- GaF3(01-12), fivefold site, ligand transfer F* + Ga(NMe2)3 → NMe2* + GaF(NMe2)2, which hands NMe2 to a top Ga atom (originally bonded to 5 F), 2.01 nm² supercell: HSE06-D3(BJ)//r2SCAN+rVV10 (remark: not checked against measurements) adsorption energy of the unreacted molecule (negative = exothermic) -3.15 eV, reaction energy with products still adsorbed, relative to the separated reactants -2.51 eV
- substitutional Au on the Mo site in amorphous MoN, arithmetic mean over sites: PBEsol on r2SCAN geometries (remark: not checked against measurements; a learned potential made the glass) formation energy of the substitutional atom, bulk Au and Mo references 3.17 eV
- hydroxylated α-Al2O3(1-102), with 4.1 terminal OH and 4.1 bridging OH per nm², after adsorbing 1.6 HF per nm², 1.22 nm² supercell: r2SCAN+rVV10 (remark: from a provisional projection; the starting surface has a lower form) ICOHP_avg,before of retained Al–O back bonds for surface Al that ends up bonded to 1 added F -4.15 eV, post-modification mean ICOHP of surviving back bonds to O at surface Al bonded to 1 added F -4.44 eV
- otherwise clean GaP(110), reaction PH2* + H* → PH* + H2(g) (elimination from an adsorbed fragment; the group's H leaves with the other site's H, and its P atom bonds to that site) at two bonded surface atoms (Ga-PH2 and P-H), 1.25 nm² cell: r2SCAN+rVV10 (remark: the surface rearranged as it relaxed) change in zero-point energy on reaction to the separated products -0.16 eV
- cubic C (No. 227), interstitial C (C_i), M_tot = 1 μ_B at q = -1, M_tot = 0 μ_B at q = -2, metastable state at q = -2: DD-r2SCAN + one-dimensional multiphonon theory with HSE06 coupling (remark: one charge would lose its carrier to a band; such values missed their lab check badly, and real capture can be far faster) electron-capture cross section of the -1 charge state at 300 K, direct multiphonon process 7.8e-20 cm²
- an extra Ge atom in amorphous Ru70Ta30, relaxed from the largest voids, mean over sites: r2SCAN meta-GGA (remark: not checked against measurements; a learned potential made the glass) solution energy with respect to elemental bulk Ge -0.48 eV
- Ta(110) (clean surface), Ga atom (in C2H6Ga; bonded to 2 C, and to 4 Ta of the surface) of the adsorbed product of the step GaMe3 → GaMe2* + Me*, adsorbed at an areal density of 0.81/nm²: r2SCAN ΔSCF on r2SCAN+rVV10 geometries (remark: not checked against measurements; the product may have lower forms) work-function-corrected Ga 2p3/2 core-level shift relative to Ga bonded to 3 C in gaseous GaMe3 (adsorbate-free surface Φ added) -2.13 eV, initial-state part of the Ga 2p3/2 shift (relative to Ga bonded to 3 C in gaseous GaMe3, after adding the adsorbate-free surface's work function) 1.20 eV, final-state (screening) part of the Ga 2p3/2 shift (relative to Ga bonded to 3 C in gaseous GaMe3, after adding the adsorbate-free surface's work function) -3.33 eV
- AlI3* on Al/Rh-terminated RhAl(110) precovered with 4.9 I*/nm², supercell area of 1.01 nm²: RPBE//rev-vdW-DF2 (remark: the same calculation in rev-vdW-DF2 missed its lab check on clean surfaces; an adsorbed state may be short-lived; it may split as it lands; the clean surface was searched harder than the layer) change in adsorption energy relative to the clean surface (positive = weaker binding) 2.98 eV
- SnH3Cl + AlH3 → SnH4 + AlH2Cl (gas-phase ligand exchange): ωB97M-V//ωB97X-D3(BJ) (remark: not checked against measurements) enthalpic barrier at 298 K from infinitely separated reactants along the singlet reaction path -40.0 kJ/mol
- α-cristobalite SiO2(101) with 4.9 single silanols per nm², band of the symmetric Si-C stretch of CH3 bonded to Si (mixed with the symmetric Si-O stretch of O bonded to two Si; one mode per cell) at the reacting site before the step O-SiMe3* + MoO2Cl2 → O-MoO2Cl* + SiMe3Cl (earlier: SiMe3(NMe2) binds at O-H and loses NMe2 as HNMe2), 1.6 nm² cell: DFT (PBEsol) mean internuclear distance r of the bonds taking part in the stretch 1.864 Å
- a single Pb adatom on Ru(10-10): r2SCAN+rVV10 (remark: this method missed its lab check on barriers; the slab's magnetism may be an artefact) ΔE_hop, easy direction 0.238 eV, E_a for hopping along the second-fastest diffusion direction 1.030 eV
- gas-phase ligand exchange AlF3 + Si(CH3)3(N(CH3)2) → Al(N(CH3)2)F2 + SiF(CH3)3: CCSD(T)//ωB97X-D3(BJ) (remark: not checked against measurements) Δ_rH(298 K) -13.4 kJ/mol
- wurtzite GaN (No. 186), P–Fe complex (PN–FeGa), defect charge +1, total spin 2, approximate point group C3v: PBEsol on HSE06 geometries (remark: may be spin-contaminated) total spin population on the Fe atoms 3.10 electrons, total spin population on the Ga atoms 0.19 electrons, total spin population on the N atoms 0.75 electrons, total spin population on the P atoms -0.04 electrons
- regular Si-Ge bond near the interface of SiO2 on Ge(001), 0.2 Å into the amorphous SiO2 from interface 2, total charge 0, reaction: Si-Ge + H2O → Si-OH + H-Ge: r2SCAN meta-GGA (remark: one path at one site in one model; only H's modes are counted, with one too many at the saddle; not checked against measurements) forward-barrier shift from zero-point motion with hydrogen -0.098 eV, ΔE_ZPE‡ (forward, D) -0.069 eV, zero-point shift of the backward barrier, protium -0.007 eV, zero-point energy correction to the reverse barrier for deuterium -0.005 eV, zero-point energy contribution to ΔE of reaction, with hydrogen -0.091 eV, zero-point energy contribution to ΔE of reaction, with deuterium -0.064 eV
- In-Ga-Zn oxide (amorphous, 4:1:1 metal atomic ratio), Zn atom (neighbours O at 1.97, 2.09, 2.12 and 2.21 Å; H at 1.64 Å; nearest metal In at 2.79 Å; 1.64 Å from the defect) at interstitial H (charge -1; as H on metal; nearest metals Zn at 1.6 Å, In at 1.9 Å, Ga at 2.8 Å, In at 2.9 Å and Ga at 3.0 Å): r2SCAN meta-GGA (remark: such values missed their lab check; a learned potential made the glass; usually not the lowest form at this charge; includes a lasting rearrangement of the glass) nuclear quadrupole coupling constant C_Q of ⁶⁷Zn 29.2 MHz, electric field gradient asymmetry parameter 0.83
- the reaction Rh(hfac)* + H* → Rh* + Hhfac* on Rh(100), Hhfac: hexafluoroacetylacetone (enol), hfac: hexafluoroacetylacetonate: harmonic transition-state theory on r2SCAN+rVV10//rev-vdW-DF2 (remark: the same calculation in rev-vdW-DF2 missed its lab check on barriers; a bond is so stretched that an adsorbate may be little more than its pieces) 200 °C forward rate constant per site at unit coverages, log10(k/s⁻¹) -0.1, 300 °C forward rate constant per site at unit coverages, log10(k/s⁻¹) 2.3, 400 °C forward rate constant per site at unit coverages, log10(k/s⁻¹) 3.9
- amorphous Ga-Zn oxide (Ga:Zn = 1:2), Zn atom (bonded to 4 O; 3.74 Å from the defect) at an O vacancy (charge +2; the missing O was bonded to 3 Zn; nearest metals Zn at 1.8 Å, Zn at 1.9 Å, Ga at 3.0 Å, Ga at 3.1 Å and Ga at 3.2 Å): HSE06 on r2SCAN geometries (remark: such values missed their lab check; a learned potential made the glass; includes a lasting rearrangement of the glass) nuclear quadrupole coupling constant C_Q of ⁶⁷Zn 37.3 MHz
- the reaction AlH(acac)* → Al(acac)* + H* on Al-terminated NiAl(100), acac: acetylacetonate: r2SCAN+rVV10//rev-vdW-DF2 (remark: this method puts whole depositions too far uphill) reaction energy E_rxn, non-interacting separate adsorbates 0.31 eV
- monoclinic HfO2 (No. 14), Mg–C complex (MgHf–CO), O site (3 × Hf, 2.04–2.14 Å), q = -2: r2SCAN meta-GGA Bader effective charge of an individual O atom at a distance of 2.1 Å from the defect center -1.40 e, Bader effective charge of an individual Hf atom at a distance of 2.2 Å from the defect center 2.52 e, Bader effective charge of an individual O atom at a distance of 2.2 Å from the defect center -1.34 e, Bader effective charge of an individual Hf atom at a distance of 2.3 Å from the defect center 2.46 e, Bader effective charge of an individual O atom at a distance of 2.5 Å from the defect center -1.35 e, Bader effective charge of an individual O atom at a distance of 2.7 Å from the defect center -1.35 e
- bare wurtzite ZnO(10-10), reaction AlCl3 → AlCl2* + Cl* (dissociative adsorption), cell area 1.34 nm²: transition-state theory on r2SCAN+rVV10 (remark: this method missed its lab check on barriers) base-10 logarithm of the forward reaction rate constant (s⁻¹) from the adsorbed complex at 100 °C 9.4, base-10 logarithm of the forward reaction rate constant (s⁻¹) from the adsorbed complex at 200 °C 10.2, base-10 logarithm of the forward reaction rate constant (s⁻¹) from the adsorbed complex at 300 °C 10.7, base-10 logarithm of the forward reaction rate constant (s⁻¹) from the adsorbed complex at 400 °C 11.0
- clean GaAs(110), N atom (in C6H18N3Ti; bonded to 2 C and Ti, and to Ga of the surface) of the adsorbed product of the step Ti(NMe2)4 → Ti(NMe2)3* + NMe2*, adsorbed at an areal density of 0.74/nm²: r2SCAN ΔSCF on r2SCAN+rVV10 geometries (remark: not checked against measurements; the product may have lower forms) N 1s BE shift (ref. N bonded to 2 C and Ti in TDMAT gas) 0.94 eV, initial-state part of the N 1s shift (relative to N bonded to 2 C and Ti in gaseous Ti(NMe2)4) 2.64 eV, final-state (screening) part of the N 1s shift (relative to N bonded to 2 C and Ti in gaseous Ti(NMe2)4) -1.70 eV
- baddeleyite (ZrO2), As-for-O substitution (AsO), O site with Zr coordination number 3 and average bond distance 2.09 Å, supercell moment 1 μB for charge +6, 0 μB for charge +5, metastable atomic arrangement for charge +5: DD-r2SCAN (remark: it has rearranged away from the named sites; one charge is never the lowest (negative U); an unsure charge correction; such values missed their lab check) energy released on relaxing charge state +6 from the equilibrium geometry of charge state +5 to its own 1.35 eV, S (q = +6, from the q = +5 geometry) 42, effective mode energy in charge state +6, one-dimensional +6/+5 configuration coordinate 28 meV, energy released on relaxing charge state +5 from the equilibrium geometry of charge state +6 to its own 1.63 eV, S (q = +5, from the q = +6 geometry) 49, effective mode energy in charge state +5, one-dimensional +6/+5 configuration coordinate 30 meV
- cyclo[CH(SiH3)CHCHCHCH]* → Cp(ads) + SiH3* on the Si-terminated (110) surface of Mo5Si3: harmonic transition-state theory on optB88-vdW//rev-vdW-DF2 (remark: the same calculation in rev-vdW-DF2 missed its lab check on barriers; it probably has a faster way to split) base-10 logarithm of the forward reaction rate constant in s⁻¹ at 200 °C 1.9, base-10 logarithm of the forward reaction rate constant in s⁻¹ at 300 °C 4.0, base-10 logarithm of the forward reaction rate constant in s⁻¹ at 400 °C 5.5, base-10 logarithm of the per-site reverse rate constant in s⁻¹ at 300 °C and unit coverages -0.1, log10 of the reaction probability per gas-surface collision at 300 °C -1.2
- ruthenium substituting for aluminum at the Σ3 (112)[1-10] symmetric tilt grain boundary in L1_2 Al3Sc, solute coverage of one atom per 1.64 nm²: RPBE (remark: not checked against measurements) segregation energy at the most stable site, relative to a substitutional site in bulk Al3Sc (negative = favorable segregation) -0.14 eV
- In-Ga-Zn oxide (amorphous, 10:1:1 metal atomic ratio), O atom (neighbours Zn at 2.12 Å (which has 4 O), In at 2.15 Å (5 O), In at 2.15 Å (6 O), In at 2.18 Å (5 O)), defect-free, melt-quenched sample 7, broadened by 1 eV, energy scale aligned to the experimental peak of ZnO: r2SCAN with a full core hole (remark: such values missed their lab check; a learned potential made the glass) O K-edge absorption threshold (taken at a cross-section of 0.25 Mb) 531.66 eV, center of gravity of the O K-edge absorption from 528 to 548 eV 538.28 eV, oxygen K-edge absorption peak energy (1st of 3 peaks) 533.3 eV, position of the 2nd of 3 oxygen K-edge absorption peaks 538.0 eV, position of the 3rd of 3 oxygen K-edge X-ray absorption peaks 546.4 eV
- In-Ga-Zn oxide (amorphous, 2:1:3 metal atomic ratio), O atom (bonded to 2 In, 1 Ga and 1 Zn; 3.82 Å from the defect) at interstitial H (charge +1; as a hydroxyl; nearest metals Zn at 2.4 Å, In at 2.5 Å, Zn at 2.7 Å, In at 2.7 Å and Ga at 3.0 Å): LAK on r2SCAN geometries (remark: such values missed their lab check; a learned potential made the glass; includes a lasting rearrangement of the glass) C_Q(¹⁷O) 3.41 MHz
- α-In2Se3-type monolayer of AlGaSeTe2 with Te-Al-Se-Ga-Te stacking from the bottom, switched polar state on its own relaxed lattice, vs. the polar state with its 4-fold metal below: DFT (PBEsol) (remark: not checked against measurements; the gap closes away from the polar form, so it's sensitive to the k-mesh; the polar form is unstable) E − E_polar -376.89 meV per 5-atom cell
- the gas-phase abstraction Ir(EtCp)(CO)2 + O → Ir(cyclo[C(CH2CH2)CHCHCHCH])(CO)2 + OH: PW6B95-D3(BJ)//ωB97X-D3(BJ) (remark: the same calculation in ωB97M-V missed its lab check on transition metals' reaction enthalpies) Δ_rH(298 K) -4.8 kJ/mol
- periclase (MgO), vacancy–Li complex (VO–LiMg), charge 0, spin 1/2, about C4v symmetry, nucleus: O with 5 Mg at 2.06 to 2.10 Å and 1 Li at 2.15 Å, 4.78 Å from the atom with the most spin, mean of 4 alike: HSE06 hybrid DFT ¹⁷O principal hyperfine coupling constant (smallest in magnitude) -8.46 MHz, oxygen-17 hyperfine interaction tensor eigenvalue with the middle absolute value -8.47 MHz, ¹⁷O HFC principal value A_ii (greatest in magnitude) -14.8 MHz, core-polarisation term of the isotropic ¹⁷O HFCC 1.46 MHz
- amorphous In-Ga-Zn oxide (In:Ga:Zn = 1:4:1), O atom (bonded to 2 Ga and 1 Zn; 3.55 Å from the defect) at interstitial H (charge +1; as a hydroxyl; nearest metals Ga at 2.3 Å, Zn at 2.3 Å, Ga at 2.4 Å, Ga at 2.5 Å and In at 2.8 Å): HSE06 on r2SCAN geometries (remark: such values missed their lab check; a learned potential made the glass; the sign means little, as η is near 1) C_Q(¹⁷O) 5.97 MHz
- V_Si + 3H complex near the amorphous SiO2/amorphous InGaZnO4 interface, 1.8 Å from interface 1 on the amorphous SiO2 side: TASK (remark: one site in one model; includes a wider rearrangement of the stack; an unsure charge correction; the same calculation in HSE06 missed its lab check) (+1/-1) charge transition level above the VBM of amorphous InGaZnO4 0.28 eV
- ZnSe (F-43m) with P replacing 3.12% of the Se atoms (6.9×10²⁰ cm⁻³), periodically repeated neutral dopants, lattice constants fixed at the undoped r2SCAN values, no SOC: r2SCAN meta-GGA (remark: not checked against measurements) Fermi level position below the valence band maximum of the undoped host at the same hole concentration with a jellium background 0.143 eV